At the MACE-MPA-0 (machine-learned potential) level, CoAu2Sr2O2S2 in I4/mmm shows an elastic constant C44 of 20.48 GPa, a Poisson's ratio νH in the Hill approximation of 0.326, a polycrystalline longitudinal elastic wave velocity vl of 3.769 km s⁻¹, a polycrystalline transverse sound velocity of 1.915 km s⁻¹ and a Debye temperature derived from elastic moduli of 247.5 K.
At the PET-OMat-S (machine-learned potential) level, BiTi2 in I4/mmm (under biaxial strain of +3% in the (100) plane, other dimensions fixed) (remark: without LO-TO splitting) shows a top zone-centre optical mode of 234 1/cm.
According to rev-vdW-DF2, In2LiAgSe4 in I-4 has an average volume per atom of 28 Å^3/atom.
According to r²SCAN, TiZrBe4 in Immm (-1% (001) biaxial strain) has an average volume per atom of 12 Å^3/atom.